Bi2Cd9Mg6Se13 (P1, No. 1) (close pair) was studied in PBEsol+D3(BJ) (remark: doubtful: it includes the strain energy of another functional's geometry), where its E(pair) − E(isolated defects) equals -1.219 eV.